Within HSE06 + spin-orbit coupling, n-type carriers in Ag5F8La in I-4m2 is found to have a Seebeck coefficient at 900 K and a carrier concentration of 1e+18 cm⁻³ of -559 uV/K, a Seebeck coefficient at 900 K and a carrier concentration of 1e+19 cm⁻³ of -362 uV/K and a Seebeck coefficient at 900 K and a carrier concentration of 1e+20 cm⁻³ of -176 uV/K.

Holes in SrSiO3 in P-1 was studied in HSE06 + spin-orbit coupling, where its Seebeck coefficient at 900 K and a carrier concentration of 1e+18 cm⁻³ equals 745 uV/K, its Seebeck coefficient at 900 K and a carrier concentration of 1e+19 cm⁻³ equals 547 uV/K, its Seebeck coefficient at 900 K and a carrier concentration of 1e+20 cm⁻³ equals 348 uV/K and its Seebeck coefficient at 900 K and a carrier concentration of 1e+21 cm⁻³ equals 142 uV/K.